DFT results

| Compound | Symmetry | Case | Theory | Remark | Result | expt. |
|---|---|---|---|---|---|---|
| GeO | Pbcm | - | rev-vdW-DF2 | - | density 4.829 g/cm^3; average distance from each atom to its closest neighbor 1.954 Å; unit-cell parameter a 5.463 Å; b-axis length 5.059 Å; lattice parameter c 4.411 Å; average distance from the Ge site to its 4 nearest neighbors 2.129 Å | - |
| inverse Heusler Mn2CoAl | F-43m | - | PBE | doubtful | density 6.902 g/cm^3; average distance from each atom to its closest neighbor 2.482 Å; unit-cell parameter a 5.733 Å; average distance from the Al site to its 8 nearest neighbors 2.482 Å | a = 5.839 Å (inverse Heusler, arc-melted) |
| Sc3BAl2N6 | Amm2 | - | r2SCAN | - | density 3.496 g/cm^3; average distance from each atom to its closest neighbor 1.850 Å; unit-cell parameter a 4.483 Å; b-axis length 3.349 Å; lattice parameter c 17.95 Å; average distance from the B site to its 5 nearest neighbors 1.967 Å | - |
| FeNbO4 | Cmmm | spins alternating (001) planes | PBEsol | - | density 5.401 g/cm^3; average distance from each atom to its closest neighbor 1.978 Å | - |
| CdSnO2 | P4/mmm | - | PBE | - | density 7.198 g/cm^3; average distance from each atom to its closest neighbor 2.460 Å; unit-cell parameter a 3.512 Å; lattice parameter c 4.921 Å; average distance from the Sn site to its 6 nearest neighbors 2.476 Å | - |
| ordered Ge0.75Sn0.25O2 | P2/m | - | r2SCAN | - | density 6.417 g/cm^3; average distance from each atom to its closest neighbor 1.905 Å; unit-cell parameter a 4.488 Å; b-axis length 2.966 Å; lattice parameter c 9.033 Å; angle between the a and c axes of the conventional cell 90.35 ° | - |
| CdBeV4O8 | F-43m | - | LDA | - | density 5.715 g/cm^3; average distance from each atom to its closest neighbor 1.869 Å; unit-cell parameter a 8.076 Å; average distance from the Be site to its 4 nearest neighbors 1.664 Å | - |
| ordered Cd0.5Mg0.5F2 | Cmmm | - | PBEsol | - | density 4.492 g/cm^3; average distance from each atom to its closest neighbor 2.035 Å; unit-cell parameter a 6.963 Å; b-axis length 6.969 Å; lattice parameter c 3.241 Å; average distance from the Mg site to its 6 nearest neighbors 2.020 Å | - |
| MgAl7 | R-3m | - | LDA | - | density 2.691 g/cm^3; average distance from each atom to its closest neighbor 2.806 Å; unit-cell parameter a 2.870 Å; lattice parameter c 55.34 Å; average distance from the Mg site to its 12 nearest neighbors 2.915 Å | - |
| ordered Sn0.25Si0.75O2 | P2/m | - | PBEsol | - | density 5.159 g/cm^3; average distance from each atom to its closest neighbor 1.812 Å; unit-cell parameter a 4.310 Å; b-axis length 2.816 Å; lattice parameter c 8.775 Å; angle between the a and c axes of the conventional cell 90.30 ° | - |
| TiSiO4 | P-3m1 | - | PBEsol | - | density 1.917 g/cm^3; average distance from each atom to its closest neighbor 1.688 Å; unit-cell parameter a 5.433 Å; lattice parameter c 9.484 Å; average distance from the Ti site to its 4 nearest neighbors 1.779 Å | - |
| fluorite iridium(IV) oxide | - | - | r2SCAN | doubtful | density 12.45 g/cm^3 | IrO2 (tetragonal, P42/mnm): density 11.7 g/cm³ (298 K) |